Simulation summary

compound, space group, method, calculated band gap E_g [eV]
orthorhombic Mg5OSe4, Immm, HSE06, 2.3